Calculated properties

## LiO₄TiV (Imma), element: Li
DFT (r2SCAN) results
mean binding energy of Li in the voids: 1.64 eV per atom
mean voltage on filling with Li: 1.64 V
swelling on filling with Li: -0.8 %
Li atoms taken up per formula unit: 1
energy above rivals once filled with Li: 9 meV per atom

## cobalt tetrafluoride (R-3), element: Li
r²SCAN+U results
mean binding energy of Li in the voids: 6.52 eV per atom
mean voltage on filling with Li: 6.52 V
swelling on filling with Li: 0.8 %
energy above rivals once filled with Li: 39 meV per atom
mean voltage of filling it with Li: 6.52 V

## F₆MoNi (R-3), element: Li
r²SCAN+U results
mean binding energy of Li in the voids: 3.71 eV per atom
mean voltage on filling with Li: 3.71 V
swelling on filling with Li: 4.1 %
Li atoms taken up per formula unit: 1
energy above rivals once filled with Li: 17 meV per atom

## CuCr2O7 (P1), element: Li
r²SCAN+U results
mean binding energy of Li in the voids: 3.96 eV per atom
mean voltage on filling with Li: 3.96 V
swelling on filling with Li: -4.8 %
Li atoms taken up per formula unit: 1
energy above rivals once filled with Li: 38 meV per atom

## CoF₈Ge (Imm2), element: Li
DFT (r2SCAN) results
mean binding energy of Li in the voids: 6.45 eV per atom
mean voltage on filling with Li: 6.45 V
swelling on filling with Li: 7.5 %
Li atoms taken up per formula unit: 1
energy above rivals once filled with Li: 52 meV per atom

## F₆InNi (P-1), element: Li
r²SCAN+U results
mean binding energy of Li in the voids: 5.91 eV per atom
mean voltage on filling with Li: 5.91 V
swelling on filling with Li: 10.2 %
Li atoms taken up per formula unit: 1
energy above rivals once filled with Li: 34 meV per atom

## V2F9 (P1), element: Li
DFT (r2SCAN) results
mean binding energy of Li in the voids: 4.87 eV per atom
mean voltage on filling with Li: 4.87 V
swelling on filling with Li: 2.3 %
Li atoms taken up per formula unit: 1
energy above rivals once filled with Li: -5 meV per atom

## gadolinium vanadate (I4₁/amd), element: Li
DFT (r2SCAN) results
mean binding energy of Li in the voids: 1.32 eV per atom
mean voltage on filling with Li: 1.32 V
swelling on filling with Li: 4.6 %
Li atoms taken up per formula unit: 1
energy above rivals once filled with Li: 68 meV per atom

## Cr₃O₈ (P-1), element: Li
DFT (r2SCAN) results
mean binding energy of Li in the voids: 4.75 eV per atom
mean voltage on filling with Li: 4.75 V
swelling on filling with Li: -6.9 %
energy above rivals once filled with Li: -23 meV per atom
mean voltage of filling it with Li: 4.75 V

## CoO₄V (Cmcm), element: Li
r²SCAN+U+rVV10 results
mean binding energy of Li in the voids: 4.03 eV per atom
mean voltage on filling with Li: 4.03 V
swelling on filling with Li: 18.0 %
Li atoms taken up per formula unit: 1
energy above rivals once filled with Li: 12 meV per atom

## manganese dioxide (Cmcm), element: Li
r²SCAN+U results
mean binding energy of Li in the voids: 4.29 eV per atom
mean voltage on filling with Li: 4.29 V
swelling on filling with Li: 12.2 %
Li atoms taken up per formula unit: 0.5
energy above rivals once filled with Li: 73 meV per atom

## GdO₄SrV (I4mm), element: Li
DFT (r2SCAN) results
mean binding energy of Li in the voids: -0.19 eV per atom
mean voltage on filling with Li: -0.19 V
swelling on filling with Li: 20.7 %
energy above rivals once filled with Li: 148 meV per atom

## CoMnF8 (P-1), element: Li
r²SCAN+U results
mean binding energy of Li in the voids: 6.99 eV per atom
mean voltage on filling with Li: 6.99 V
swelling on filling with Li: 27.5 %
Li atoms taken up per formula unit: 1
energy above rivals once filled with Li: 14 meV per atom

## manganese tetrafluoride (I4₁md), element: Li
r²SCAN+U results
mean binding energy of Li in the voids: 5.54 eV per atom
mean voltage on filling with Li: 5.54 V
swelling on filling with Li: 11.2 %
Li atoms taken up per formula unit: 0.5
energy above rivals once filled with Li: 31 meV per atom